crystal	symmetry	system	method	remark	result
Na₆Ag₆Mn₆Te₁₁S	P31m	-	DFT-PBEsol	not the ground state	calculated largest spacing between adjacent energy levels near the Fermi level 0.252 eV; calculated gap between the highest occupied and lowest unoccupied levels 0.252 eV
PtN₂	Pa3̄	Mo substitutional on Pt, site fraction 1/16	SOGGA11-X	doubtful: the moment doesn't fit the electron count, so bands are partly filled on this k-mesh	calculated largest spacing between adjacent energy levels near the Fermi level 2.196 eV; calculated gap between the highest occupied and lowest unoccupied levels 0.000 eV; M_tot per cell 2.75 μB; largest local magnetic moment (spin contribution) 2.399 μB
Cu₃NbSe₃Te	R3m	-	DD-RSH-CAM	-	calculated largest spacing between adjacent energy levels near the Fermi level 2.155 eV; calculated gap between the highest occupied and lowest unoccupied levels 2.155 eV
ThP₂S₆	P4₂/m	neutral vacant P site, supercell of 36 atoms	PBEsol0	-	calculated largest spacing between adjacent energy levels near the Fermi level 2.498 eV; calculated gap between the highest occupied and lowest unoccupied levels 2.498 eV; M_tot per cell 1 μB; largest local magnetic moment (spin contribution) 0.269 μB